Computed values

Crystal; Space group; Case; Functional; Remark; Result
bixbyite-phase In2O3(111) after hydroxylation, with 3.4 OH/nm² in bridging positions; -; "surface In atom (bonded to 5 O, and to O of the adsorbate; 1.4 Å below the adsorbate-free surface's top heavy atom; one of 2 alike) beside the adsorbed product of the step OH* + EtOH → OEt* + H2O, coverage 0.56 per nm²"; r2SCAN on r2SCAN+rVV10 geometries; the product may have lower forms; "ground-state q_Bader(In) 1.94 e; In Bader charge (core-hole state, incl. hole charge) 2.36 e; difference between the highest and lowest initial-state In 3d5/2 shifts of like atoms 0.09 eV"
bare InP(110) surface; -; "surface In atom (bonded to 3 P, and to O of the adsorbate; 0.2 Å below the adsorbate-free surface's top heavy atom) beside the adsorbed product of the step MeOH → OMe* + H* (MeOH dissociates at a bond to H), coverage 0.68 per nm²"; r2SCAN on r2SCAN+rVV10 geometries; the product may have lower forms; "ground-state q_Bader(In) 1.18 e; In Bader charge (core-hole state, incl. hole charge) 1.39 e"
Cu; Fm-3m; cleavage through a sheet of In on Cu sites in the (111) plane, 6.03 In per nm² or 1 per 3 primitive cells of the plane, neutral cell, cut between atomic planes 2.06 Å apart, with In on the relaxed surface after cleaving; r²SCAN; -; "In Bader charge 0.37 e; shortest In-Cu interatomic distance 2.61 Å; height of indium relative to the outermost substrate atom 0.65 Å"